* CoIrRhV [Pmmm, orthorhombic]: SevenNet-l3i5 (machine-learned potential) average volume per atom 13.1 A^3/atom
* Rh7V [P-6m2, hexagonal]: optB86b-vdW mean density of states in a window of roughly ±0.2 eV centred on EF 1.191 states/eV per atom